* monoclinic GeNb2O6 (C2/c), nitrogen substitutional on oxygen: the study of a defect (r²SCAN, along one configuration coordinate) defect emission linewidth (FWHM) at T = 300 K 0.59 eV, HR factor of the defect 15.2
* Ag2CdSnSeS3 (Cm), Cr on Ag's site: the study of a defect (r²SCAN+rVV10, along one configuration coordinate) defect emission linewidth (FWHM) at T = 300 K 0.23 eV, HR factor of the defect 7.4
* monoclinic ordered MgSiAs1.5P0.5 (C2), germanium substitutional on arsenic: the study of a defect (r²SCAN, along one configuration coordinate) defect emission linewidth (FWHM) at T = 300 K 0.26 eV, HR factor of the defect 6.2
* beta-Si3N4 (P63/m), Sn on N's site: the study of a defect (r²SCAN, along one configuration coordinate) defect emission linewidth (FWHM) at T = 300 K 0.63 eV, HR factor of the defect 9.8
* orthorhombic Cu2GeTeS2 (Imm2), titanium substitutional on copper: the study of a defect (r²SCAN, along one configuration coordinate) defect emission linewidth (FWHM) at T = 300 K 0.36 eV, HR factor of the defect 25.2
* B3 AlP, lithium substitutional on aluminum: the study of a defect (r²SCAN, along one configuration coordinate) defect emission linewidth (FWHM) at T = 300 K 0.35 eV, HR factor of the defect 8.3
* moganite (SiO2), chromium substitutional on silicon: the study of a defect (r²SCAN, along one configuration coordinate) defect emission linewidth (FWHM) at T = 300 K 0.89 eV, HR factor of the defect 13.8
* monoclinic ordered CuGaTe1.5S0.5 (C2), cobalt substitutional on copper: the study of a defect (r²SCAN+rVV10, along one configuration coordinate) defect emission linewidth (FWHM) at T = 300 K 0.21 eV, HR factor of the defect 7.8